First-principles data

monoclinic HfO2, +4.5% shear strain between [100] and [010] by HSE06+BSE → refractive index n at 589 nm with electron-hole interaction 2.219 [experiment: HfO2 (monoclinic, P21/c): refractive index 1.88 (film, at 630 nm, sputtered 120 min, 410 nm thick, spectrophotometry)]
GaAl2P2As [P3m1] by DFT-HSE06 (remark: doubtful: it includes the strain energy of another functional's geometry) → E_form -0.62 eV atom⁻¹
HgZn3SeTe3 [Pmm2], +1.12% shear strain between [100] and [010] by DFT-PBEsol → total energy per atom referenced to zero strain 0.149 meV/atom, stress in shear 0.153 GPa
LiNbIrGa [F-43m] by DFT-PBEsol → K0 186 GPa
InP, +2.4% uniaxial strain along [110] by OFR2 → total energy per atom referenced to zero strain 3.743 meV/atom, uniaxial stress (+ tensile, − compressive) 2.000 GPa
Hf4N4AtBr3 [Fmm2] by vdW-DF2 → E_form -1.79 eV atom⁻¹
In3Al3Sb2As4 [P3m1], at 3 GPa by DFT-r2SCAN → lowest optical phonon frequency at Γ (imaginary shown as negative) 29.71 cm-1
BaAgZn2Ga [Imm2] by DFT-r2SCAN → E_form -0.27 eV atom⁻¹